compound; symmetry; case; theory; remark; ¹⁴N NQCC [MHz]; ∫(ρ↑ − ρ↓) dV over the atom's Voronoi cell [electrons]
aluminium nitride; -; Zr_Al-Hᵢ complex, charge -1, spin 1/2, about Cs symmetry, nucleus: N with 4 Al at 1.83 to 1.92 Å, 3.63 Å from the atom with the most spin; r2SCAN on HSE06 geometries; -; -0.82; 0.024
h-BN; P63/mmc; Be on B's site, at the measured lattice, charge 0, spin 1/2, about C2v symmetry, nucleus: N with 3 B at 1.44 to 1.45 Å, 4.24 Å from the atom with the most spin; r2SCAN on HSE06 geometries; -; 0.41; 0.052
beta-trisilicon tetranitride; -; Pd_Si, charge -1, spin 3/2, about Cs symmetry, nucleus: N with 2 Si at 1.68 Å and 1 Pd at 1.95 Å, 1.95 Å from the atom with the most spin; r2SCAN on HSE06 geometries; the ground state is unsure; -1.33; 0.378
gallium(III) nitride; -; Rhᵢ, charge +1, spin 1, about C3v symmetry, nucleus: N with 4 Ga at 1.94 to 1.95 Å, 5.52 Å from the atom with the most spin, mean of 3 alike; r2SCAN on HSE06 geometries; -; 0.05; 0.008